compound & space group & system & method & remark & result \\
\hline
indium gallium oxide (amorphous, 1 In per 1 Ga) & - & Ga atom (with a share of the trapped electrons; neighbours O at 1.82, 1.86 and 1.90 Å; nearest metal In at 2.60 Å; 4.5 Å from the defect) at interstitial H (charge -1; as a hydroxyl; nearest metals Ga at 2.5 Å, In at 2.6 Å, In at 2.8 Å, In at 2.9 Å and In at 3.0 Å) & HSE06 ΔSCF on r2SCAN geometries & not checked against measurements; a learned potential made the glass; metals trap two of the electrons, and in HSE06 such forms are almost never as stable as charge +1; includes a lasting rearrangement of the glass; without the cell's charged background, about 0.2 eV higher per unit of positive charge & ΔBE(Ga 2p) relative to the Ga mean in the defect-free film -0.84 eV \\
reaction Ru(CO)$_2$(PF$_3$)(g) + e⁻ → Ru(CO)(PF$_3$)⁺(g) + CO(g) + 2e⁻ & - & - & PBE0-D3(BJ)//ωB97X-D3(BJ) & not checked against measurements & thermochemical reaction threshold ΔE(0 K) 9.10 eV \\
addition reaction VOCl$_3$ + SiH$_4$ → V(SiH$_3$)(OH)Cl$_3$ in the gas phase & - & - & ωB97X-D3(BJ) & a species has a lower, rearranged form & d(H–Si) of the broken bond in the product 4.34 angstrom; product Mayer bond order for the broken hydrogen–silicon bond 0.00; V-Si distance in the product (new bond) 2.51 angstrom; Mayer bond order of the new V-Si bond in the product 0.73; H-O distance in the product (new bond) 0.97 angstrom; Mayer bond order of the new H-O bond in the product 0.93 \\
cubic Pt$_3$Ga$_7$ & #229 & relaxed using the r2SCAN functional & HSE06 + Boltzmann transport with a constant mean free path & not checked against measurements & three-axis-averaged transverse orbital Δρ/ρ(0) at Bℓ = 100 T nm (ℓ the mean free path) 3.8 %; three-axis-averaged transverse orbital Δρ/ρ(0) at Bℓ = 1000 T nm (ℓ the mean free path) 64 %; orbital Δρ$_∥$/ρ$_0$ averaged over three axes at Bℓ = 100 T·nm 2.3 %; orbital Δρ$_∥$/ρ$_0$ averaged over three axes at Bℓ = 1000 T·nm 35 % \\
dissociative ionization of gaseous SnCl$_4$(NH$_3$) into SnCl$_3$(NH$_3$) + Cl⁺ + 2 e⁻ by electron impact & - & - & PBE0-D3(BJ)//ωB97X-D3(BJ) & not checked against measurements & thermochemical reaction threshold ΔE(0 K) 16.29 eV \\
Si–C bond cleavage in Si(NH$_2$)$_3$-CH$_2$SiH$_3$ (a cluster model of SiCN) by F⁻ in aqueous solution & - & associative pathway, 3 additional explicit waters, etchant concentration 1 mol/L & DLPNO-CCSD(T)/CBS//B3LYP-D4 plus ωB97M-V/SMD solvation & this method missed its lab check; the change with temperature is unreliable & log10 k (Eyring, per bond, k in s⁻¹, 80 °C, 1 M etchant) -10.8 \\
a-SiO$_2$ with an OH site density of 4.1 sites/nm² & - & reaction C2H5O* + H2 → EtOH + H* at a full inhibitor layer of ethanol (bound by EtOH + OH* → C2H5O* + H2O; 3.4 per nm²), 1.45 nm² of surface per supercell & r2SCAN+rVV10 & this method missed its lab check on layers' densities and losses; one patch of a glass that a learned potential made; the saddle covers only part of the step; the slab has a lower form & activation barrier relative to the adsorbed state 2.24 eV; TS energy relative to separated reactants 2.14 eV \\
cubic ScAl & #221 & Sc-rich by 0.2 at.% & PBEsol + transition-state theory with r2SCAN vibrations & the same calculation in r2SCAN missed its lab check on diffusion in compounds; a lower path may exist & Arrhenius activation energy of the Al net-transport diffusion coefficient (not the tracer one) at 300 °C 2.48 eV; log10 of the mass-transport (non-tracer) diffusion coefficient of Al in cm²/s at 100 °C -34.9; log10 of the mass-transport (non-tracer) diffusion coefficient of Al in cm²/s at 300 °C -23.6; log10 of the mass-transport (non-tracer) diffusion coefficient of Al in cm²/s at 400 °C -20.3 \\
the reaction CN* → C* + N* on Al/Co-terminated CoAl(110) & - & - & r2SCAN+rVV10//rev-vdW-DF2 & the same calculation in rev-vdW-DF2 missed its lab check; the slab's lower magnetic state isn't used & E$_{TS}$ − E$_{IS}$, with the adsorbed reactant as initial state 2.08 eV \\
*Al(CH$_3$CH(CH$_2$)CH$_3$)(acac) → *Al(acac) + *CH$_3$CH(CH$_2$)CH$_3$ over Al$_3$Sc(111) (Al/Sc termination, acac = acetylacetonate) & - & acac: acetylacetonate & rev-vdW-DF2 & this method missed its lab check & E$_{TS}$ − E$_{IS}$, with the adsorbed reactant as initial state 1.12 eV \\
bare Ru(0001) & - & reaction [C5H14NSi]* + Ru(acac)2(CO)2 → acac* + [C5H14NSi]Ru(acac)(CO)2* (Ru(acac)2(CO)2 = bis(acetylacetonato)dicarbonylruthenium) at a full inhibitor layer of (dimethylamino)trimethylsilane (bound by SiMe3(NMe2) → SiC5H14N* + ½ H2; 1.9 per nm²), 1.57 nm² cell, gas at 10 Pa & transition-state theory on r2SCAN+rVV10 & not checked against measurements; from a constrained structure, not a true saddle; with estimated vibrations & log₁₀ of the Arrhenius prefactor for the surface reaction starting from the adsorbed state, in s⁻¹, at 250 °C 13.1; common logarithm of the forward reaction rate coefficient (per second, from the adsorbed state) at 250 °C -33.7 \\
the gas-phase dissociative electron attachment e⁻ + ZrClBr → ZrBr⁻ + Cl & - & - & ωB97M-V//ωB97X-D3(BJ) & not checked against measurements & thermochemical reaction threshold ΔE(0 K) 4.17 eV \\
monoclinic HfO$_2$ & #14 & carbon at an interstitial site (C$_\text{i}$) & DD-RSH-CAM & a lower state may be missing; a charge may not be stable; this method missed its lab check on levels & full width at half maximum of the emission band at 300 K for hole capture at charge +1 0.99 eV \\
gas-phase reaction AuMe(NH3) → AuMe + NH3 & - & - & a collision-limit estimate on PBE0-D3(BJ) & not checked against measurements & log10 of an upper bound on the high-pressure rate constant in s⁻¹ at 200 °C 3.6; log10 of an upper bound on the high-pressure rate constant in s⁻¹ at 300 °C 5.9; log10 of an upper bound on the high-pressure rate constant in s⁻¹ at 400 °C 7.6 \\
wurtzite GaN & P63mc & Fe on Ga's site next to a vacancy of N, charge +3, spin 5/2, about C3v symmetry, nucleus: Ga with 4 N at 1.93 to 2.08 Å, 4.41 Å from the atom with the most spin & r2SCAN on HSE06 geometries & the isotropic part lacks core polarization; in a test radical the isotropic part was over 25% off the all-electron value & A$_{iso}$(⁶⁹Ga) 11.3 MHz; ⁶⁹Ga anisotropic hyperfine parameter b (A∥ = a + 2b) 2.37 MHz \\
oxidation of the Si–Sn linkage in the SiGeSn model compound SiF$_3$–SnH$_3$ with AcOOH in H2O & - & stepwise oxidation mechanism, 3 additional explicit waters, etchant concentration 1 mol/L & ωB97M-V/C-PCM//B3LYP-D4 & this method missed its lab check & Gibbs free energy barrier at 25 °C (largest rise from the reactants or any preceding minimum) 56.7 kJ/mol; log10 k (Eyring, per bond, k in s⁻¹, 25 °C, 1 M etchant) 2.9 \\